Calculations on the reaction O-H* + Ru(chd)(CO)3 → O-Ru(CO)3(chd·H)* (Ru(chd)(CO)3 = tricarbonyl(1,3-cyclohexadiene)ruthenium) at a full inhibitor layer of butylphosphonic acid (bound by BuPO3H2 + OH* → PC4H10O3* + H2O; 0.7 per nm²) on methylated a-SiO2 slab modeling SiOCH, bearing 2.8 Si-CH3 groups and 1.4 OH groups per nm² (supercell area 1.45 nm², p_gas = 10 Pa) with transition-state theory on optB88-vdW//r2SCAN+rVV10 (remark: not checked against measurements; a higher saddle may lie on the way; an unconfirmed saddle; one patch of a glass that a learned potential made; the product can fall back, so it assumes a further step that takes 1 s; the slab may have a lower form; with estimated vibrations) yield a log10 of the net rate per site in s⁻¹, ignoring competing reactions (150 °C) of -34.6, a log10 of the net rate per site in s⁻¹, ignoring competing reactions (250 °C) of -31.0 and a log10 of the net rate per site in s⁻¹, ignoring competing reactions (350 °C) of -28.6.